DFT results

Calculations on HgSnAs (C2, no. 5) with PET-OMat-S (machine-learned potential) yield a bulk modulus of 29 GPa.
With DFT (r2SCAN), we obtain for NiV2S4 (C2/m) (remark: doubtful: a missing or small moment may come from starting with too little spin, or none) a bulk modulus of 106 GPa.